First-principles data

HSE06 at r²SCAN's lattice run on aluminum nitride, H-Ti pair (H_i–Ti_Al), q = -1, point group Cs finished: H-Ti bond distance at the defect site = 1.730 Å